Simulation summary

[r2SCAN] La3Rh2PtIn3 (P-62m): calculated band gap including spin-orbit coupling = 0.00 eV
[r2SCAN] Sc3Pt4Zn4 (Immm): calculated band gap including spin-orbit coupling = 0.00 eV
[r2SCAN] VRuAu (P4/nmm): calculated band gap including spin-orbit coupling = 0.00 eV
[r2SCAN] Ti5Ta2FeCo2 (P4/mbm): calculated band gap including spin-orbit coupling = 0.00 eV
[r2SCAN] VPt14Zn (P4/mmm): calculated band gap including spin-orbit coupling = 0.00 eV
[r2SCAN] LaIr2P2 (P4/nmm): calculated band gap including spin-orbit coupling = 0.00 eV
[HSE06] La3SbSe2 (P-3m1): calculated band gap including spin-orbit coupling = 0.00 eV
[r2SCAN] MgAu6Ge (P4/mmm): calculated band gap including spin-orbit coupling = 0.00 eV